Simulation summary

caesium silver bismuth chloride double perovskite [Fm3̄m]
functional: DFT (r2SCAN)
electron effective mass m*: 0.38 m0

cubic dirubidium telluride
functional: DFT (r2SCAN)
electron effective mass m*: 0.32 m0

tetragonal ordered Cd₀.₅Zn₀.₅S [P4̄m2]
functional: DFT (LDA)
electron effective mass m*: 0.14 m0

α-quartz silicon(IV) oxide [P3₁21]
functional: PBE+D3(BJ)
electron effective mass m*: 0.50 m0
measured: SiO2 (amorphous): electron mass = 0.5 m_e (film, tunnelling effective mass, thermally grown thin oxide, Fowler-Nordheim tunnelling)

antifluorite Na2Se [Fm-3m]
functional: PW91
electron effective mass m*: 0.23 m0

zincblende aluminum monophosphide [F4̄3m], (001) in-plane biaxial strain of +1%, no out-of-plane cell relaxation
functional: DFT (PBEsol)
remark: doubtful: the result may have an error that comes from the set-up or the analysis
electron effective mass m*: 0.33 m0

rocksalt lithium iodide, (001)-plane biaxial strain: +1.5%
functional: mBJ
electron effective mass m*: 0.59 m0

cubic dirubidium selenide, pressure: 0.5 GPa
functional: PBE+D3
electron effective mass m*: 0.31 m0

zincblende aluminium arsenide [F4̄3m], +1% [001] uniaxial strain
functional: PBE+D3
remark: doubtful
electron effective mass m*: 0.32 m0
measured: unstrained AlAs (F-43m): electron mass = 0.71 m_e (low temperature)

2H-stannic sulfide [P3̄m1], (0001)-plane biaxial strain: -1.5%
functional: DFT (LDA)
electron effective mass m*: 0.33 m0

trigonal BeHgS₂ [P3m1]
functional: DFT (PBEsol)
electron effective mass m*: 0.14 m0

CuAu-ordered GaAs₀.₅P₀.₅
functional: DFT (r2SCAN)
electron effective mass m*: 0.16 m0

antifluorite dipotassium telluride, (001)-plane biaxial strain: +2%
functional: PBE+D3
electron effective mass m*: 0.30 m0

tetragonal GaAl₂P₃ [I4̄m2]
functional: DFT (LDA)
remark: doubtful
electron effective mass m*: 0.33 m0

tetragonal CaWO₄ (calcium wolframate) [I4₁/amd]
functional: DFT (PBE)
electron effective mass m*: 1.19 m0

tetragonal AlB₂N₂P [I4̄m2]
functional: DFT (PBE)
electron effective mass m*: 0.35 m0